DFT results

When a surface Cu atom (bonded to 9 Cu, and to F of the adsorbate; level with the adsorbate-free surface's top heavy atom; one of 3 alike) beside reacted FNO (split into F (on Cu) and NO (on Cu)) on adsorbate-free Cu(111) (surface concentration Γ = 1.14 nm⁻²) is calculated with r2SCAN on r2SCAN+rVV10 geometries (remark: other products may be lower), the Bader charge of Cu (ground state) is 0.18 e and the Bader charge of Cu (with the core hole, counting its charge) is 0.68 e.